Simulation summary

The (01-11) surface of W2Ga [P-3m1] was studied in r2SCAN meta-GGA (remark: on (01−11)), where its barrier to splitting gaseous N2 in r2SCAN equals 0.00 eV.
Within r2SCAN meta-GGA, the Sc3CO2(010) surface [Immm, No. 71] (remark: on (010), next to C and Sc) is found to have a barrier to splitting gaseous N2 in r2SCAN of 0.85 eV and an energy of N2's fragments side by side in r2SCAN of 0.58 eV.
Within r2SCAN meta-GGA, the AlCo2Gd2C(011) surface [Immm, No. 71] (remark: on (011), with the saddle 1.68 eV below the gas) is found to have a barrier to splitting gaseous N2 in r2SCAN of 0.00 eV.
Within r2SCAN meta-GGA, the Ru6CaP4(0001) surface [P-6m2, No. 187] (remark: on the CaRu3P side of (0001), with the saddle 0.34 eV below the gas) is found to have a barrier to splitting gaseous N2 in r2SCAN of 0.00 eV.
The (110) surface of Fe13Ga3 [Pm-3m] was studied in r2SCAN meta-GGA (remark: on the Fe7Ga side of (110), next to Fe), where its barrier to splitting gaseous N2 in r2SCAN equals 0.38 eV, its barrier to splitting adsorbed N2 in r2SCAN equals 1.40 eV and its transition-state energy for splitting N2 in r2SCAN equals 0.378 eV.
Within r2SCAN meta-GGA, the Zn11La3(123) surface [Immm, No. 71] (remark: on (123), with the saddle 0.25 eV below the gas) is found to have a barrier to splitting gaseous N2 in r2SCAN of 0.00 eV.
The (131) surface of ScPd2 [Fddd] was studied in r2SCAN meta-GGA (remark: on (131), next to Pd and Sc), where its barrier to splitting gaseous N2 in r2SCAN equals 1.13 eV, its barrier to splitting adsorbed N2 in r2SCAN equals 1.54 eV, its transition-state energy for splitting N2 in r2SCAN equals 1.128 eV and its energy of N2's fragments side by side in r2SCAN equals -0.27 eV.